| Compound | Symmetry | Case | Theory | Remark | Result |
|---|---|---|---|---|---|
| Hf8C3N3S2 | P-3m1 | neutral Hf vacancy (next to 6 N), 48-atom cell | r2SCAN+D3(BJ)-ATM | - | density of states within about 0.4 eV of the Fermi level 0.239 states/eV per atom |
| MgTiPt6 | P4/mmm | - | LDA | - | density of states within about 0.4 eV of the Fermi level 0.584 states/eV per atom |
| La4Zn3Si5 | P-6m2 | Hg substituting for Zn (site 2 of 2), 1 in 9 | GGA-PBEsol | - | density of states within about 0.4 eV of the Fermi level 0.472 states/eV per atom |
| TiMo3Se8 | P-6m2 | I on the Se site (site 2 of 4), 1-in-24 replacement | r2SCAN+D3(BJ) | - | density of states within about 0.4 eV of the Fermi level 0.298 states/eV per atom |
| Sr3Si5 | P31m | - | r2SCAN+D3(BJ)-ATM | - | density of states within about 0.4 eV of the Fermi level 0.290 states/eV per atom |
| YRh2Pt | C2/m | Co substituting for Pt (site 1 of 2), 1 in 9 | GGA-PBEsol | - | density of states within about 0.4 eV of the Fermi level 0.778 states/eV per atom; spin polarisation near the Fermi level -5.44 %; net spin moment of the cell 0.461 μB; largest spin moment on one atom 0.582 μB |
| monoclinic WP2 | - | Rh on the W site, 1-in-12 replacement | r²SCAN | - | density of states within about 0.4 eV of the Fermi level 0.267 states/eV per atom |
| PdPtGe | P4/nmm | - | MVS | - | density of states within about 0.4 eV of the Fermi level 0.188 states/eV per atom |
| MgLaYAg | P4mm | Pb on the Mg site, 1-in-8 replacement | r²SCAN | - | density of states within about 0.4 eV of the Fermi level 0.937 states/eV per atom |
| Sr2VNbO6 | C2/m | La substituting for Sr, 1 in 6 | r²SCAN | - | density of states within about 0.4 eV of the Fermi level 0.190 states/eV per atom; spin polarisation near the Fermi level 91.57 %; net spin moment of the cell 7 μB; largest spin moment on one atom 1.793 μB |
| Sc12FeAl3 | P4/mmm | Zr on the Sc site (site 2 of 5), 1-in-24 replacement | r²SCAN | doubtful: the cell isn't fully relaxed | density of states within about 0.4 eV of the Fermi level 0.965 states/eV per atom; spin polarisation near the Fermi level 30.49 %; net spin moment of the cell 6.93 μB; largest spin moment on one atom 3.128 μB |
| Cu3Au-type Ni3Sn | - | Rh on the Sn site, 1-in-8 replacement | LDA | - | density of states within about 0.4 eV of the Fermi level 1.058 states/eV per atom |
| Hf3Ta2NbC6 | P-3m1 | Pb on the Hf site (site 2 of 2), 1-in-9 replacement | GGA-PBEsol | - | density of states within about 0.4 eV of the Fermi level 0.290 states/eV per atom |
| YPdZn | P31m | Hf substituting for Y, 1 in 9 | r²SCAN | - | density of states within about 0.4 eV of the Fermi level 0.635 states/eV per atom |
| Sc2ZrNi4Si4 | Immm | Ge on the Si site (9-fold site), 12.5% Ge-doped | GGA-PBEsol | - | density of states within about 0.4 eV of the Fermi level 0.508 states/eV per atom |
| In5GaTe4Se2 | P3m1 | neutral vacant Se site (next to 6 In), 36 atoms per supercell | r2SCAN+SOC | - | density of states within about 0.4 eV of the Fermi level 0.316 states/eV per atom |